Simulation summary

[RPA@r2SCAN] Rh₅IrW₂ in Amm2, No. 38: E_mix (ref. WIr₃ and WRh₃, both P63/mmc) = -8.983 meV/atom